Simulation summary

bare (100) face of TiN, Ti atom (bonded to 4 F, and to N of the surface) of intact adsorbed TiF4, surface coverage 0.86 nm⁻² by r2SCAN ΔSCF on r2SCAN+rVV10 geometries (remark: its lab check passed, but had no case like this; its calibration, in a metal, may not carry over; less sure for a transition metal in a compound) -> core-level Ti 2p3/2 binding energy (from the Fermi level, calibrated to one measured line) 455.43 eV
clean Co(0001), Ti atom (bonded to 4 Cl, and to Co of the surface) of intact adsorbed TiCl4, surface coverage 1.19 nm⁻² by PBEsol ΔSCF on r2SCAN+rVV10 geometries (remark: its lab check passed, but had no case like this; its calibration, in a metal, may not carry over; about the mean of a spin-split line; less sure for a transition metal in a compound) -> core-level Ti 2p3/2 binding energy (from the Fermi level, calibrated to one measured line) 454.43 eV
clean Ti(0001), surface Ti atom (bonded to H and 9 Ti, and to S of the adsorbate; 0.1 Å below the adsorbate-free surface's top heavy atom) beside reacted EtSH (split into C2H5S (on Ti) and H (on Ti)), surface coverage 0.84 nm⁻² by PBEsol ΔSCF on r2SCAN+rVV10 geometries (remark: its lab check passed, but had no case like this; other products may be lower) -> core-level Ti 2p3/2 binding energy (from the Fermi level, calibrated to one measured line) 453.59 eV, core-level Ti 2p3/2 binding-energy shift (relative to the substrate's own line) -0.15 eV
bare monoclinic ZrO2(-111), Ti atom (in Cl3Ti; bonded to 3 Cl, and to 2 O of the surface) of the adsorbed product of the step TiCl3* → TiCl2* + Cl* (earlier: TiCl4 dissociates at its bond to Cl), coverage 0.75 per nm² by PBEsol ΔSCF on r2SCAN+rVV10 geometries (remark: its lab check passed, but had no case like this; its calibration, in a metal, may not carry over; the product may have lower forms; less sure, as electrons probably drifted into a level that the hole pulls down; less sure for a transition metal in a compound) -> core-level Ti 2p3/2 binding energy (from the vacuum level of the adsorbate-free surface, calibrated to one measured line) 462.45 eV
amorphous HfO2 and amorphous SiO2 between TiN(001) electrodes with 1.7 more O per nm², Ti atom (bonded to 5 N at 2.07 to 2.12 Å and 1 O at 2.08 Å; bonded to the added O; 2.2 Å into the electrode from the electrode's outer plane against the amorphous HfO2) at O on N's site (in the electrode's outer plane against the amorphous HfO2) in a stack by LAK ΔSCF on r2SCAN geometries (remark: atoms' shifts narrowly missed their lab check; one small model of the interface; the stack has a lower, rebuilt form) -> core-level Ti 2p3/2 binding energy (from the Fermi level, calibrated to one measured line) 454.98 eV, core-level Ti 2p binding-energy shift (relative to the mean line inside the electrode without the defect) -0.02 eV
hydroxylated anatase TiO2(001), with 4.7 terminal OH per nm², Ti atom (in C11H18OTi; bonded to O and 5 C, and to 2 O of the surface) of the adsorbed product of the step O-H* + O-Ti(C5Me5)(OMe)2* → (O)2Ti(C5Me5)(OMe)* + MeOH (earlier: Ti(C5Me5)(OMe)3 binds at O-H and loses OMe as MeOH), coverage 0.78 per nm² by HSE06 ΔSCF on r2SCAN+rVV10 geometries (remark: its lab check passed, but had no case like this; the real surface's full reconstruction is left out; its calibration, in a metal, may not carry over; the product may have lower forms; less sure for a transition metal in a compound) -> core-level Ti 2p3/2 binding energy (from the vacuum level of the adsorbate-free surface, calibrated to one measured line) 462.22 eV
TiN(001)/m-HfO2(010)/TiN(001) (+7.5 O/nm²), Ti atom (bonded to 1 O at 1.81 Å and 5 N at 2.04 to 2.21 Å; 2.7 Å from the defect's centre; in the electrode's outer plane) at H on O's site (2.0 Å into the monoclinic HfO2(010) from the electrode's outer plane) in a stack by PBEsol ΔSCF on r2SCAN geometries (remark: atoms' shifts narrowly missed their lab check; one small model of the interface; includes a wider rearrangement of the stack; atoms move off their sites) -> core-level Ti 2p3/2 binding energy (from the Fermi level, calibrated to one measured line) 456.13 eV, core-level Ti 2p binding-energy shift (relative to the mean line inside the electrode without the defect) 0.56 eV, initial-state part of the Ti 2p shift (relative to the mean line inside the electrode without the defect) 0.24 eV, final-state (screening) part of the Ti 2p shift (relative to the mean line inside the electrode without the defect) 0.32 eV
clean C54 TiSi2(001) surface, surface Ti atom (bonded to 8 Si, and to Cl of the adsorbate; 0.1 Å above the adsorbate-free surface's top heavy atom; one of 3 alike) beside reacted GaCl3 (split into Ga (on Si) and 3 × Cl (on Ti)), surface coverage 0.64 nm⁻² by r2SCAN ΔSCF on r2SCAN+rVV10 geometries (remark: its lab check passed, but had no case like this; the thin slab distorts; the surface is metastable, as it has a lower form; its calibration, in a metal, may not carry over; other products may be lower) -> core-level Ti 2p3/2 binding energy (from the Fermi level, calibrated to one measured line) 454.21 eV